PBE0-D3(BJ) run on gas-phase reaction AlCl(OH)2 → AlCl(OH) + OH finished: Al-O bond distance to the departing ligand in the reactant complex = 1.683 Å, total Wiberg-Mayer bond index to the leaving ligand = 0.80, relaxed force constant of the dissociating bond = 421 N/m, q_Bader(LG), reactant (LG = leaving group) = -0.84 e, unrelaxed electronic dissociation energy = 521 kJ mol⁻¹
PBE0-D3(BJ) run on gas-phase reaction Al(NMe2)2(OH) → Al(NMe2)2 + OH finished: Al-O bond distance to the departing ligand in the reactant complex = 1.701 Å, total Wiberg-Mayer bond index to the leaving ligand = 0.79, relaxed force constant of the dissociating bond = 385 N/m, q_Bader(LG), reactant (LG = leaving group) = -0.85 e, unrelaxed electronic dissociation energy = 529 kJ mol⁻¹